First-principles data

ordered Hf₀.₅Zr₀.₅O₂ in Pc, Hᵢ-Va_Zr, polar orthorhombic phase, Hf and Zr in alternate (001) planes, charge -3, C1 symmetry, local vibrational mode: the highest of 2, mainly a stretch of O-H by r²SCAN → harmonic frequency shift on replacing the defect's hydrogen with deuterium -1009.9 cm-1, harmonic H/D frequency ratio with the defect's H replaced by D 1.374, Δω_harm (¹⁶O → ¹⁸O at an O site 0.97 Å from the defect H) -12.0 cm-1
rutile (O₂Ti), Hᵢ-Hᵢ, charge +2, C1 symmetry, local vibrational mode: the 3rd highest of 4, a bend or wag of H across its bond to O by r²SCAN (remark: the perfect host has unstable modes in r2SCAN) → Δω_harm (¹⁶O → ¹⁸O at an O site 0.98 Å from the defect H) -1.7 cm-1
diamond cubic Si in Fd-3m, C on Si's site next to interstitial N, charge +1, Cs symmetry, local vibrational mode: the 2nd highest of 5 by r²SCAN → harmonic wavenumber shift Δν for ¹⁵N-for-¹⁴N substitution at the defect's nitrogen atom -19.9 cm-1
zinc-blende SiGe in F-43m, P on Ge's site next to interstitial H, an ordered alloy, charge 0, C3v symmetry, local vibrational mode: the 2nd highest of 4, a bend or wag of H across its bond to Si, 2-fold degenerate by r²SCAN → harmonic frequency shift on replacing the defect's hydrogen with deuterium -234.4 cm-1, harmonic H/D frequency ratio with the defect's H replaced by D 1.401
HfO₄Si in I4₁/amd, Hᵢ-Si_Hf, charge +1, C1 symmetry, local vibrational mode: the 2nd highest of 3, a bend or wag of H across its bond to O by r²SCAN → Δω_harm (¹⁶O → ¹⁸O at an O site 1.00 Å from the defect H) -3.4 cm-1
beta-Si3N4 in P63/m, Hf on Si's site next to Mg on Si's site, charge 0, C1 symmetry, local vibrational mode: the 3rd highest of 4, mostly of atoms other than the defect's Mg, in a phonon gap by r²SCAN (remark: its lab check passed, but had no case like this) → harmonic isotopic frequency shift on replacing ²⁴Mg with ²⁶Mg at the defect's Mg site -2.2 cm-1, change in harmonic vibrational frequency upon ¹⁵N labeling of one ¹⁴N located 1.92 Å from the Mg of the defect -17.4 cm-1
α-Al₂O₃ in R3̄c, Oᵢ-C_Al, charge +1, C1 symmetry, local vibrational mode: the 2nd highest of 4, shared by the defect's C and O by r²SCAN (remark: its lab check passed, but had no case like this) → change in harmonic wavenumber when the defect's carbon-12 atom is replaced by carbon-13 -29.5 cm-1, change in harmonic vibrational frequency upon ¹⁸O labeling of the ¹⁶O atom of the defect -8.6 cm-1
wurtzite ZnO in P63mc, Al on Zn's site next to N on O's site, charge 0, Cs symmetry, local vibrational mode: the highest of 9, shared by the defect's Al and N by r²SCAN (remark: its lab check passed, but had no case like this) → harmonic wavenumber shift Δν for ¹⁵N-for-¹⁴N substitution at the defect's nitrogen atom -19.2 cm-1
4H-CSi, C_Si-B_Si, 4H polytype, charge +1, C1 symmetry, local vibrational mode: the 3rd highest of 5 found about its light atoms, mostly of atoms other than the defect's C and B, in a phonon gap by r²SCAN (remark: its lab check passed, but had no case like this; the structure may be metastable in r2SCAN; the structure changed as it relaxed; further local modes may be missing) → change in harmonic wavenumber when one carbon-12 atom 1.85 Å from the defect's carbon is replaced by carbon-13 -13.6 cm-1
monoclinic HfO2 in P21/c, Zr on Hf's site next to interstitial N, charge +2, C1 symmetry, local vibrational mode: the 2nd highest of 2, an asymmetric O-N-O stretch by r²SCAN (remark: its lab check passed, but had no case like this) → harmonic wavenumber shift Δν for ¹⁵N-for-¹⁴N substitution at the defect's nitrogen atom -18.5 cm-1
alpha-quartz O₂Si, Sn_Si-C_Si, charge +1, C1 symmetry, local vibrational mode: the 2nd highest of 2 by r²SCAN (remark: its lab check passed, but had no case like this) → change in harmonic wavenumber when the defect's carbon-12 atom is replaced by carbon-13 -37.1 cm-1
diamond (C), Hᵢ-Al_C, charge 0, Cs symmetry, local vibrational mode: the 2nd highest of 2 by r²SCAN → harmonic frequency shift on replacing the defect's hydrogen with deuterium -553.0 cm-1, harmonic H/D frequency ratio with the defect's H replaced by D 1.335, Δν_harm (¹²C→¹³C, one C at 1.10 Å from defect H) -7.2 cm-1
beta-Ga₂O₃, Hᵢ-Va_O, charge +1, at a 3-fold site of O, Cs symmetry, local vibrational mode: the only one, mainly a stretch of Ga-H by r²SCAN (remark: the H fills the vacancy) → harmonic frequency shift on replacing the defect's hydrogen with deuterium -472.8 cm-1, harmonic H/D frequency ratio with the defect's H replaced by D 1.403
A-La₂O₃, Hᵢ-Hᵢ, charge +2, at a 4-fold site of O, C1 but nearly Cs symmetry, local vibrational mode: the 5th highest of 6, shared by the defect's H and H by r²SCAN → Δω_harm (H → D at both defect H atoms) -277.1 cm-1, harmonic H/D frequency ratio with both H atoms of the defect replaced by D 1.388
GaInO₄Zn in P2/m, Si_Ga-N_O, Ga and Zn ordered in rows, charge +2, C1 symmetry, local vibrational mode: the 3rd highest of 3 by r²SCAN (remark: its lab check passed, but had no case like this) → change in harmonic wavenumber when the defect's silicon-28 atom is replaced by silicon-30 -1.3 cm-1, harmonic wavenumber shift Δν for ¹⁵N-for-¹⁴N substitution at the defect's nitrogen atom -5.3 cm-1
molybdenite (MoS₂) in P6₃/mmc, Nb_Mo-N_S, 2H polytype, at the measured lattice, charge 0, Cs symmetry, local vibrational mode: the highest of 4 by r²SCAN → harmonic wavenumber shift Δν for ¹⁵N-for-¹⁴N substitution at the defect's nitrogen atom -17.8 cm-1
bixbyite In2O3 in Ia-3, Hf on In's site next to interstitial O, charge +1, C1 symmetry, local vibrational mode: the 2nd highest of 2, an asymmetric Hf-O-In stretch by r²SCAN (remark: its lab check passed, but had no case like this; may lie within the host's longitudinal optical band) → change in harmonic vibrational frequency upon ¹⁸O labeling of the ¹⁶O atom of the defect -11.2 cm-1, Δω_harm (¹⁶O → ¹⁸O at a nearby O site) -6.0 cm-1
rock salt MgO, Va_O-B_Mg, charge +3, Cs symmetry, local vibrational mode: the 3rd highest of 4, mostly of atoms other than the defect's B by r²SCAN (remark: its lab check passed, but had no case like this) → isotopic shift Δν in the harmonic approximation (¹⁰B relative to ¹¹B at the B atom of the defect) 1.8 cm-1
wurtzite GaN in P6₃mc, Li_Ga-Ca_Ga, charge -2, Cs symmetry, local vibrational mode: the 2nd highest of 5 found about its light atoms, mainly a stretch of N-Li, in a phonon gap by r²SCAN (remark: its lab check passed, but had no case like this; the defect has a further local mode, which wasn't calculated; further local modes may be missing) → change in harmonic vibrational wavenumber on substituting ⁶Li for ⁷Li in the defect 12.7 cm-1, change in harmonic vibrational frequency upon ¹⁵N labeling of one ¹⁴N located 2.04 Å from the Li of the defect -7.0 cm-1
diamond-cubic Ge in Fd-3m, C on Ge's site next to interstitial H, at the measured lattice, charge -1, C3v symmetry, local vibrational mode: the 3rd highest of 4, 2-fold degenerate by r²SCAN → harmonic frequency shift on replacing the defect's hydrogen with deuterium -14.3 cm-1, harmonic H/D frequency ratio with the defect's H replaced by D 1.026, change in harmonic wavenumber when the defect's carbon-12 atom is replaced by carbon-13 -20.1 cm-1
zinc blende GaP in F4̄3m, Hᵢ, charge -1, C3v symmetry, local vibrational mode: the highest of 2, mainly a stretch of Ga-H by r²SCAN (remark: rough, as the stretch pulls hard on its neighbours) → harmonic frequency shift on replacing the defect's hydrogen with deuterium -382.8 cm-1, harmonic H/D frequency ratio with the defect's H replaced by D 1.407
monoclinic O₂Zr in P2₁/c, Cᵢ, charge +2, C1 symmetry, local vibrational mode: the 2nd highest of 3, an asymmetric O-C-O stretch by r²SCAN (remark: its lab check passed, but had no case like this) → change in harmonic wavenumber when the defect's carbon-12 atom is replaced by carbon-13 -30.9 cm-1, Δω_harm (¹⁶O → ¹⁸O at an O site 1.32 Å from the defect C) -15.3 cm-1